DFT results

## a-LaAlO3, reaction Al-O + NH3 → Al-NH2 + H-O of one molecule with one Al-O bond, at one 1.78 Å bond picked for a low transition state and for a low product, with the attacked Al bonded to 4 O, and the leaving O to 3 Al and 1 La at angles of 91°, 92° and 175° to the bond, in the product
r2SCAN+rVV10 results
remark: a learned potential made the glass; other bonds change too
Al···O separation of the attacked centre and the leaving atom: 2.33 angstrom
Al···N separation of the attacked centre and the guest molecule's N: 1.90 angstrom
distance d(N–H) between the molecule's N and the H being transferred: 1.74 angstrom
distance between the leaving O and the transferred H: 1.00 angstrom

## amorphous Al3O3N, reaction Al-O + H2 → Al-H + H-O of one molecule with one Al-O bond, at one 1.78 Å bond picked for a low product, with the attacked Al bonded to 4 O and 1 N, and the leaving O to 3 Al at angles of 131° and 134° to the bond, in the product
r2SCAN+rVV10 results
remark: a learned potential made the glass; other bonds change too; the attacked bond doesn't fully break
Al···O separation of the attacked centre and the leaving atom: 1.96 angstrom
Al···H separation of the attacked centre and the guest molecule's attacking atom: 1.79 angstrom
internuclear distance r between the attacking and transferred H atoms of the molecule: 3.37 angstrom
distance between the leaving O and the transferred H: 0.99 angstrom